{"formula": "2H-WS2", "sg": "P63/mmc", "case": "interstitial K", "xc": "HSE06 + a hydrogenic model with r²SCAN's band mass", "remark": "a lower state may be missing; this method missed its lab check", "(+/0) defect level above the top of the valence band [eV]": 1.51, "(+/0) defect level below the bottom of the conduction band [eV]": 0.08}
{"formula": "2H-molybdenum diselenide", "case": "interstitial aluminum atom", "xc": "HSE06 + a hydrogenic model with r²SCAN's band mass", "remark": "a lower state may be missing; this method missed its lab check", "(+/0) defect level above the top of the valence band [eV]": 1.36, "(+/0) defect level below the bottom of the conduction band [eV]": 0.05}
{"formula": "diamond-cubic germanium", "sg": "Fd-3m", "case": "substitutional palladium impurity", "xc": "HSE06", "remark": "an unsure finite-size correction; spin-orbit coupling matters here, and is left out; less sure for a partly filled d or f shell; this method missed its lab check", "(0/−) defect level above the top of the valence band [eV]": 0.47, "(0/−) defect level below the bottom of the conduction band [eV]": 0.29}
{"formula": "beta-silicon nitride", "case": "vacancy on the silicon sublattice, μ_tot(q = 0) = 2 μB, μ_tot(q = -1) = 1 μB", "xc": "HSE06", "(0/−) defect level above the top of the valence band [eV]": 1.21, "(0/−) defect level below the bottom of the conduction band [eV]": 4.56}
{"formula": "rutile magnesium fluoride", "sg": "P42/mnm", "case": "substitutional phosphorus impurity at the magnesium site", "xc": "r²SCAN with HSE06 band edges", "remark": "an unsure finite-size correction; the host's gap may be too narrow", "(3+/+) defect level above the top of the valence band [eV]": 3.46, "(3+/+) defect level below the bottom of the conduction band [eV]": 6.00, "(2−/3−) defect level above the top of the valence band [eV]": 8.61, "(2−/3−) defect level below the bottom of the conduction band [eV]": 0.86}
{"formula": "MgO", "sg": "Fm-3m", "case": "interstitial N", "xc": "HSE06", "remark": "a lower state may be missing; the host's gap may be too narrow; this method missed its lab check", "(+/0) defect level above the top of the valence band [eV]": 2.39, "(+/0) defect level below the bottom of the conduction band [eV]": 4.15, "(0/−) defect level above the top of the valence band [eV]": 3.85, "(0/−) defect level below the bottom of the conduction band [eV]": 2.69}
{"formula": "ordered In0.125Al0.875N", "sg": "Cm", "case": "substitutional phosphorus impurity at the indium site, alloy with an ordered atomic arrangement", "xc": "DD-RSH-CAM", "(2+/0) defect level above the top of the valence band [eV]": 4.51, "(2+/0) defect level below the bottom of the conduction band [eV]": 0.71}
{"formula": "4H-silicon carbide", "sg": "P63mc", "case": "substitutional fluorine impurity at the carbon site neighboring a substitutional phosphorus impurity at the silicon site, charge-state-specific ground-state geometry", "xc": "r2SCAN", "remark": "not checked against measurements", "(2+/+) defect level above the top of the valence band [eV]": 1.58, "dε(+2/+1)/dP, referenced to the VBM [meV/GPa]": 10, "pressure coefficient of EC − ε(+2/+1) [meV/GPa]": -8}
{"formula": "substitutional N at the O site in a-InGaZnO with In:Ga:Zn = 10:1:1", "case": "O site, original bond lengths 1.97 Å (Zn), 2.13 Å (In), 2.15 Å (Ga), 2.21 Å (In)", "xc": "r2SCAN", "remark": "a learned potential made the glass; not checked against measurements, and a related check on crystals missed; one site in one model", "(+/−) defect level above the top of the valence band [eV]": 1.01}
{"formula": "diamond cubic Si", "sg": "Fd-3m", "case": "interstitial Co", "xc": "r²SCAN with HSE06 band edges", "remark": "a lower state may be missing; less sure for a partly filled d or f shell; a charge may not be stable", "(0/−) defect level above the top of the valence band [eV]": 1.07, "(0/−) defect level below the bottom of the conduction band [eV]": 0.07, "experiment": "Si (Fd-3m): defect level below the conduction band = 0.4 eV (for Co, acceptor, assigned to interstitial Co, site assignment unconfirmed)"}
{"formula": "HfZrO4", "sg": "Pc", "case": "F on O's site next to a vacancy of O, an ordered alloy, in its lowest form at each charge", "xc": "HSE06", "remark": "not checked against measurements", "(+/0) defect level above the top of the valence band [eV]": 4.95, "dε(+1/0)/dP, referenced to the VBM [meV/GPa]": 8, "pressure coefficient of EC − ε(+1/0) [meV/GPa]": 3}
{"formula": "substrate-free 1L 2H-MoS2 with one Au adatom", "xc": "rev-vdW-DF2", "remark": "such values missed their lab check", "(+/0) defect level above the top of the valence band [eV]": 0.35, "(+/0) defect level below the bottom of the conduction band [eV]": 1.38, "ε(+1/0) vs. vacuum [eV]": -5.81, "(0/−) defect level above the top of the valence band [eV]": 1.61, "(0/−) defect level below the bottom of the conduction band [eV]": 0.12, "ε(0/-1) vs. vacuum [eV]": -4.55}
{"formula": "beta-gallium(III) oxide", "sg": "C2/m", "case": "substitutional rhenium impurity at the gallium site, charge-state-specific ground-state geometry", "xc": "r2SCAN", "remark": "not checked against measurements", "(2+/+) defect level above the top of the valence band [eV]": 1.13, "dε(+2/+1)/dP, referenced to the VBM [meV/GPa]": 3, "pressure coefficient of EC − ε(+2/+1) [meV/GPa]": 42}
{"formula": "Ir_Pt defect in a free-standing 1T-PtSe2 monolayer", "xc": "r²SCAN+rVV10", "remark": "such values missed their lab check", "(+/0) defect level above the top of the valence band [eV]": -0.24, "(+/0) defect level below the bottom of the conduction band [eV]": 1.81, "ε(+1/0) vs. vacuum [eV]": -6.19, "(0/−) defect level above the top of the valence band [eV]": 0.57, "(0/−) defect level below the bottom of the conduction band [eV]": 1.00, "ε(0/-1) vs. vacuum [eV]": -5.38}
{"formula": "zinc-blende GeSi", "sg": "F-43m", "case": "Ca on Si's site", "xc": "DD-RSH-CAM", "remark": "not converged with the cell's size; a charge may not be stable", "(+/0) defect level above the top of the valence band [eV]": 0.21, "(+/0) defect level below the bottom of the conduction band [eV]": 0.80, "(0/−) defect level above the top of the valence band [eV]": 0.44, "(0/−) defect level below the bottom of the conduction band [eV]": 0.57}
{"formula": "zinc orthostannate (Zn2SnO4)", "sg": "P4122", "case": "interstitial sodium atom", "xc": "r²SCAN with HSE06 band edges + a hydrogenic model with r²SCAN's band mass", "remark": "a lower state may be missing; the host's gap may be too narrow", "(+/0) defect level above the top of the valence band [eV]": 3.24, "(+/0) defect level below the bottom of the conduction band [eV]": 0.03}